Q: What does DFT (PBEsol) give for the band of the bend of SiH bonded to three Si (2 modes per cell) at the reacting site before the step Si-H* + Si(nPr)(OMe)3 → Si-Si(nPr)(OMe)2* + MeOH on (2×1)-reconstructed Si(100) surface with each dimer atom capped by a single H (1.2 nm² cell) (remark: not checked against measurements)?
A: The IR band intensity per simulation cell (electric field along the surface normal) is 0.1 km/mol.

Q: What does hybrid DFT (HSE06) give for a pair made of a B-on-Si substitution and O on the N site in Si2N2O [Cmc2_1] (in its lowest form at each charge) (remark: the supercell may bias an open shell's anisotropy; not checked against measurements)?
A: The strain derivative of the defect formation energy, dE_f/dε, for biaxial tension in the (001) plane, q = +1, EF at the VBM is 103 meV/% and the strain derivative of the defect formation energy under uniaxial tension along [100], charge state +1, Fermi level at the VBM is 62 meV/%.

Task: estimate the HSE06-D3(BJ)//r²SCAN+rVV10 result for the reaction Zr* + F* + C2H6(g) → Zr(C2H5)* + HF(g) at a top Zr atom (originally bonded to 6 F) on a-ZrF4 (1.39 nm² cell) (remark: not checked against measurements; one site of one small amorphous model).
Answer: reaction energy of the ligand's uptake 2.11 eV

Q: What does r²SCAN on HSE06 geometries give for a pair made of a Ca-on-Ga substitution and a Ca-on-Ga substitution in wurtzite GaN (charge -1, spin 1/2, about Cs symmetry, nucleus: N with 2 Ga at 1.91 Å and 2 Ca at 2.24 to 2.29 Å, with the most spin) (remark: in a test radical the isotropic part was over 25% off the all-electron value)?
A: The a_iso(¹⁴N) is 44.8 MHz and the ¹⁴N dipolar HFCC A_dip (A∥ = A_iso + 2A_dip) is 35.6 MHz.

Q: What does r²SCAN with half a core hole give for an O atom (neighbours Zn at 1.90 Å (which has 4 O), Zn at 1.94 Å (4 O), In at 2.11 Å (5 O), Zn at 2.44 Å (5 O)) in amorphous In-Zn oxide (In:Zn = 1:3) (defect-free, quenched sample 7, 1 eV broadening, energy scale calibrated to ZnO's measured peak) (remark: not checked against measurements; a learned potential made the glass)?
A: The X-ray absorption cross-section σ at O K-edge peak 1 of 4 is 0.88 Mb, the peak absorption cross section at the oxygen K edge (2nd peak out of 4) is 0.99 Mb, the O K-edge XANES peak cross-section (peak 3 of 4) is 1.03 Mb and the maximum cross-section of the 4th of 4 peaks in the O K-edge absorption spectrum is 0.53 Mb.

Q: What does ωB97M-V/C-PCM//B3LYP-D4 give for the splitting of the Ti–N bond of Ti(OH)3-NHTi(OH)3 (a molecular model of the oxidised surface of titanium nitride) on reaction with NH3 in water (3 further explicit waters, etchant at 1 mol/L, a path on which the metal first binds the new group) (remark: this method missed its lab check; the change with temperature is unreliable; the metal has fewer neighbors than in many solids, so may react far more easily than its film; the metal may hold too few waters; ωB97M-V's barriers on metals are below measured ones; forms with a further bridge, which can be much lower, were left out)?
A: The log10 k (Eyring, per bond, k in s⁻¹, 80 °C, 1 M etchant) is 9.7.

Task: estimate the HSE06 on r²SCAN geometries result for an H atom (neighbours Ga at 1.59 Å (which has 5 O); nearest O at 2.65 and 2.70 Å) at interstitial H (charge -1; as H on metal; nearest metals Ga at 1.6 Å, Ga at 2.9 Å, In at 3.0 Å, Zn at 3.5 Å and Ga at 3.5 Å) in amorphous In-Ga-Zn oxide (In:Ga:Zn = 3:2:1) (remark: such values missed their lab check, which had only other elements; a learned potential made the glass; usually not the lowest form at this charge).
Answer: ²H quadrupole coupling C_Q (eQV_zz/h) 0.068 MHz and asymmetry parameter of the nuclear quadrupole interaction 0.04

Task: estimate the DFT (r2SCAN) result for polar orthorhombic (Pca21) ZrO2 with Ga on 12.5% of the cation sites and compensating vacancies on 3.12% of the O sites (clamped to the polar phase's (001) plane at 0% biaxial strain, in its own lowest orientation, one quasi-random Zr28Ga4O62 cell) (remark: not checked against measurements; the best-oriented polar phase is strongly distorted).
Answer: smallest pseudocubic lattice constant 5.054 Å, middle pseudocubic lattice parameter 5.090 Å and long-axis lattice parameter of the pseudocubic cell 5.283 Å

Task: estimate the LAK on r²SCAN geometries result for an O atom (bonded to 4 In; 2.28 Å from the defect) at an O vacancy (charge +2; the missing O was bonded to 4 In; nearest metals In at 2.1 Å, In at 2.3 Å, In at 2.5 Å, In at 2.6 Å and In at 3.3 Å) in In-Zn-O in the amorphous phase (In:Zn at. ratio 2:1) (remark: such values missed their lab check; a learned potential made the glass).
Answer: nuclear quadrupole coupling constant C_Q of ¹⁷O 2.69 MHz

Task: estimate the BEEF-vdW on rev-vdW-DF2 geometries result for an ordered monolayer of the phosphonic acid C7H9O3P (R-PO(OH)2 → RPO3H* + ½ H2, R = benzyl) on bare Co(0001) (4.76 molecules per nm², 2 per cell) (remark: this kind of calculation missed its lab check; such changes were mostly too negative).
Answer: work function shift relative to the uncoated surface -1.37 eV

Q: What does LAK on r²SCAN geometries give for Ge-doped InGaZnO4 (R3m, 25% of Zn sites substituted, 3.1×10²¹ cm⁻³) (crystal with Ga and Zn in separate layers, periodic array of neutral dopants, at the undoped r2SCAN lattice, site symmetry m, no spin-orbit coupling) (remark: not checked against measurements; the host is distorted throughout the cell; the valence band edge is ill-defined)?
A: The calculated mean height above the valence band edge of the impurity band in the forbidden gap is 1.57 eV, the calculated lower edge of the in-gap impurity band relative to the VBM is 0.88 eV, the calculated E_top − E_VBM for the impurity band in the gap is 1.77 eV, the occupied fraction of the impurity-derived gap states is 100 %, the fraction of the in-gap impurity band localized on Ge is 32 % and the weight on the first coordination shell of Ge of the impurity band (IB) within the bandgap is 50 %.

Q: What does r²SCAN+rVV10 on rev-vdW-DF2 geometries give for an ordered monolayer of the carboxylic acid C12H24O2 (R-COOH → RCOO* + H*, R = undecyl, H* on a surface anion) on clean (10-10) facet of AlN (2.59 molecules per nm², 2 per cell) (remark: this kind of calculation missed its lab check; such changes were mostly too negative)?
A: The work function change upon coating (vacuum level shift, no band bending) is -1.46 eV.

Q: What does r²SCAN molecular dynamics give for the recoil ejection of HfF from the surface of hydroxylated monoclinic HfO2(-111) (2.3 terminal and 2.3 bridging OH per nm²) with OH replaced by F at 3.1 per nm² (kick along the outward normal to the group HfF as a whole, which has 5 Hf-O and 1 Hf-F bonds to the surface and whose Hf lies 1.85 Å below the highest atom, 1.31 nm² cell at 0 K, one trajectory after a recoil of 22.6 eV, the departing fragment being the kicked atoms with any ligands that hung on them, less any that have broken away) (remark: may be off, as the trajectory didn't conserve energy well)?
A: The fragment rise at 113.8 fs is 3.52 Å, the fragment rise at 148.3 fs is 4.01 Å, the fragment rise at 179.8 fs is 4.52 Å, the fragment rise at 214.3 fs is 5.00 Å and the fragment rise at 256.3 fs is 5.51 Å.

Q: What does r²SCAN+rVV10//rev-vdW-DF2 give for the reaction Ir(CH2CHCH2)(CO)3* → Ir(CH2CCH2)(CO)3* + H* on Ir(211) precovered with 7.7 O per nm² (1.82 nm² cell) (remark: the same calculation in rev-vdW-DF2 missed its lab check on clean surfaces' barriers; the barrier may be too high, as the path starts above the reactants' lowest state)?
A: The Ea,app (from the gas-phase reactant) is -2.33 eV and the ΔETS relative to the clean surface (gas-phase reference for both) is 2.37 eV.

Task: estimate the DFT (r2SCAN) result for an In atom (bonded to 6 O; 3.17 Å from the defect) at an O vacancy (charge +2; the missing O was bonded to 3 In and 1 Ga; nearest metals In at 2.3 Å, Ga at 2.4 Å, In at 2.5 Å, In at 3.2 Å and Ga at 3.5 Å) in In-Ga-O in the amorphous phase (In:Ga at. ratio 2:1) (remark: not checked against measurements; a learned potential made the glass; without the cell's charged background, about 0.2 eV higher per unit of positive charge; with the core hole its sign may differ).
Answer: initial-state indium 1s core-electron binding energy minus its mean value in the film without defects 0.13 eV and In 1s binding energy shift without final-state effects, relative to the same atom in the absence of the defect 0.21 eV

Q: What does HSE06 on r²SCAN+rVV10 geometries give for tetragonal P42/nmc HfO2 with Ba substituting 6.25% of the cation sites and charge-compensating vacancies on 3.12% of the O sites (clamped to the polar phase's (111) plane at 0% biaxial strain, in its own lowest orientation, one quasi-random Hf30Ba2O62 cell) (remark: not checked against measurements; the tetragonal cell is distorted, and is tetragonal only on average)?
A: The highest occupied level relative to that of the polar Pca2_1 film, aligned at the anions is -0.13 eV and the ΔEC relative to the polar Pca21 film (aligned at the anions) is 0.31 eV.

Q: What does hybrid DFT (HSE06) give for Hf-on-Si substitution near the interface between an orthorhombic Hf0.5Zr0.5O2(100) overlayer and amorphous SiO2 (2.1 Å into the amorphous SiO2 from interface 2, at a site bonded to 4 O) (remark: one site in one model; its depth differs with its charge; this method missed its lab check)?
A: The isotropic hyperfine coupling constant A_iso of the 17O nucleus with the most spin density, charge state +4 is -41.1 MHz.

Q: What does PBEsol on HSE06 geometries give for a pair made of a Ti-on-Hf substitution and an O vacancy in zircon-type HfSiO4 (charge +1, spin 1/2, about Cs symmetry, nucleus: O with 1 Si at 1.65 Å, 1 Hf at 2.19 Å and 1 Ti at 2.19 Å, 2.19 Å from the atom with the most spin)?
A: The isotropic ¹⁷O hyperfine constant A_iso is 6.64 MHz, the ¹⁷O anisotropic hfi parameter (A∥ − a)/2 is -1.42 MHz and the atomic spin population (Voronoi partitioning) is 0.028 electrons.

Task: estimate the r²SCAN+rVV10 result for the reaction CCTBA → CO* + C11H10Co2O5* (dissociative adsorption) on bare Al(111) (1.10 nm² cell) (remark: not checked against measurements; a more strongly bound state lies off this path).
Answer: ΔE_ads before reaction (negative if bound) -0.57 eV

Q: What does HSE06 on r²SCAN geometries give for an In atom (bonded to 5 O; 3.82 Å from the defect) at an O vacancy holding one H (charge -1; as H on metal; the missing O was bonded to 3 In; nearest metals In at 2.0 Å, In at 2.1 Å, In at 2.3 Å, In at 3.1 Å and In at 3.3 Å) in non-crystalline In–Ga–Zn oxide with [In]:[Ga]:[Zn] = 4:1:1 (remark: such values missed their lab check, which had only other elements; a learned potential made the glass; metals trap two of the electrons, and in HSE06 such forms are almost never as stable as charge +1; includes a lasting rearrangement of the glass)?
A: The nuclear quadrupole interaction constant C_Q(¹¹⁵In) is 355 MHz.

Task: estimate the r²SCAN-D4/SMD//B3LYP-D4 result for the aqueous cleavage of the Ge-Si bond of GeH2-Si on an edge of a ten-atom cage cut from silicon and capped with H, as on a (100) face, with Si elsewhere (a cluster model of SiGe) by F⁻ (3 further explicit waters, etchant at 1 mol/L, direct path with no adduct) (remark: this method missed its lab check; ωB97M-V's barriers for Ge and SiGe are far above those from measured etch rates).
Answer: largest free energy barrier at 25 °C measured from the reactants or any preceding minimum 155.5 kJ mol⁻¹ and log10 k (Eyring, per bond, k in s⁻¹, 25 °C, 1 M etchant) -14.4

Task: estimate the r²SCAN+rVV10 result for the reaction P=O + HCl → P(Cl)-OH of one molecule with one P=O bond in BPSG (Si28B6P4O75 model, Si:B:P = 14:3:2) (at one 1.45 Å bond picked for a low transition state, with the attacked P bonded to 4 O, and the double bond's O to 1 P) (remark: the glass is a bond-switching model).
Answer: zero-point vibrational energy correction for the pre-reactive complex with respect to the separated molecule and glass 0.06 eV and change in zero-point energy on reaction (from the free molecule and the empty glass) 0.16 eV

Task: estimate the harmonic transition-state theory on RPBE//rev-vdW-DF2 result for the reaction Ru(CH2CHCHCH2)(PhEt)* → Ru(cyclo[C(CHCH3)CHCHCHCHCH])(CH2CHCHCH2)* + H* on Ru(10-11) (PhEt: ethylbenzene).
Answer: base-10 logarithm of the reactive sticking coefficient at 300 °C 0.0

Task: estimate the HSE06 on r²SCAN geometries result for an H atom (of a hydroxyl; nearest O at 1.003 and 1.69 Å; its O has Zn at 1.92 Å (which has 4 O), Zn at 2.08 Å (5 O), Zn at 2.09 Å (4 O)) at interstitial H (charge +1; as a hydroxyl; nearest metals Zn at 2.5 Å, Zn at 2.6 Å, Zn at 2.6 Å, Zn at 2.7 Å and Zn at 2.7 Å) in Ga-Zn-O in the amorphous phase (Ga:Zn at. ratio 1:5) (remark: such values missed their lab check, which had only other elements; a learned potential made the glass; includes a lasting rearrangement of the glass).
Answer: ²H quadrupole coupling C_Q (eQV_zz/h) 0.187 MHz and asymmetry parameter of the nuclear quadrupole interaction 0.03